Simulation summary

Formula, Case, Functional, Remark, Polymorph energy of the parent crystal versus bulk wurtzite (P63mc) [meV per cation]
unsupported (110) nanosheet of 9 cation layers taken from cubic rock-salt GaN (Fm-3m), without adsorbed species, HSE06 on r²SCAN+rVV10 geometries, not checked against measurements, 967.8